Crystal, Symmetry, Case, Functional, Remark, Result
ZrS2Br2, C2/m, +1% biaxial strain in the (001) plane, BEEF-vdW, -, energy difference ΔE with respect to the unstrained lattice 1.160 meV atom⁻¹; ⟨σ_∥⟩ (tension positive) 0.698 GPa
litharge (PbO), -, "[100] axis strained by +1.6%, remaining dimensions unchanged", LDA, -, energy difference ΔE with respect to the unstrained lattice 1.053 meV atom⁻¹; applied uniaxial stress (σ > 0 for tension) 1.315 GPa
chalcopyrite AgInS2, -, strained +4.5% in shear between [100] and [001], r²SCAN+D3(BJ), -, energy difference ΔE with respect to the unstrained lattice 3.005 meV atom⁻¹; tangential stress 0.898 GPa
Al2AsSb, "P3m1, no. 156", "(0001) biaxial strain, ε_∥ = +1%, ε_⊥ = 0", r²SCAN, -, energy difference ΔE with respect to the unstrained lattice 2.501 meV atom⁻¹; ⟨σ_∥⟩ (tension positive) 1.511 GPa
ScIr2Ga, "Fm-3m, no. 225", biaxially strained by -1% in the (110) plane, SevenNet-l3i5 (machine-learned potential), -, energy difference ΔE with respect to the unstrained lattice 2.584 meV atom⁻¹; ⟨σ_∥⟩ (tension positive) -2.746 GPa
La2O2Se, "I4/mmm, no. 139", biaxially strained by -0.5% in the (001) plane, GGA-PBEsol, -, energy difference ΔE with respect to the unstrained lattice 0.642 meV atom⁻¹; ⟨σ_∥⟩ (tension positive) -0.932 GPa
Cs3KLi2P2, Pm, +2.25% shear strain between [001] and [010], AM05, -, energy difference ΔE with respect to the unstrained lattice 0.350 meV atom⁻¹; tangential stress 0.146 GPa
VFeF6, "R-3, no. 148", "(0001) biaxial strain, ε_∥ = +2%, ε_⊥ = 0", HSE06, doubtful: the cell's symmetry or starting geometry may have kept it from a lower structure, energy difference ΔE with respect to the unstrained lattice 8.667 meV atom⁻¹; ⟨σ_∥⟩ (tension positive) -3.527 GPa